Crystal; Space group; Case; Functional; Remark; Result; observed
rhombohedral selenium; R3̄; -; LDA; -; harmonic mean of the directional hole effective masses 1.224 m₀; Se (trigonal, P3121): hole mass 1.4 m_e (density-of-states)
CsBrF2; R-3m; -; SCAN; doubtful: it relaxed to a cell whose proportions differ from the given one's by over 8%; harmonic mean of the directional hole effective masses 3.454 m₀; -
tetragonal ordered Ga₀.₆Al₀.₄As; I4̄m2; under uniaxial strain of +1.5% in the [100] direction; TPSS; -; "harmonic mean of the directional hole effective masses 0.147 m₀; energy relative to the unstrained structure 1.677 meV per atom; tension-positive uniaxial stress 1.564 GPa"; -
TiSHCl; R3m; -0.8% biaxial strain in the (0001) plane; r2SCAN+D3(BJ); -; "harmonic mean of the directional hole effective masses 1.039 m₀; energy relative to the unstrained structure 1.472 meV per atom; avg. in-plane stress (+ = tension) -2.057 GPa"; -
trigonal YGaN₂; P3m1; -; SCAN; doubtful; harmonic mean of the directional hole effective masses 2.058 m₀; -
monoclinic potassium tetrachloroaurate(III) (KAuCl₄); C2/c; -; LDA; -; harmonic mean of the directional hole effective masses 2.276 m₀; -
C6H14N2O10; P-1; -; vdW-DF3-opt2; doubtful; harmonic mean of the directional hole effective masses 2.829 m₀; -
MgCdZn2S4; R3m; +1.5% biaxial strain in the (0001) plane, other dimensions held; PBEsol; -; "harmonic mean of the directional hole effective masses 0.488 m₀; energy relative to the unstrained structure 4.001 meV per atom; avg. in-plane stress (+ = tension) 2.141 GPa"; -
orthorhombic Sc₃SbIn₂F₁₄; Imm2; at a pressure of 20 GPa; TASK; doubtful; harmonic mean of the directional hole effective masses 3.024 m₀; -
rhombohedral MgZn₄Se₂Te₃; R3m; under uniaxial strain of +1% in the [112̄0] direction; PBEsol; -; "harmonic mean of the directional hole effective masses 0.231 m₀; energy relative to the unstrained structure 0.440 meV per atom; tension-positive uniaxial stress 0.587 GPa"; -
tetragonal silver indium diselenide (AgInSe₂); P4₂/m; under uniaxial strain of +1% in the [100] direction; r2SCAN; doubtful; harmonic mean of the directional hole effective masses 0.846 m₀; -
cubic LiLuNiGe; F4̄3m; -; r2SCAN; -; harmonic mean of the directional hole effective masses 0.271 m₀; -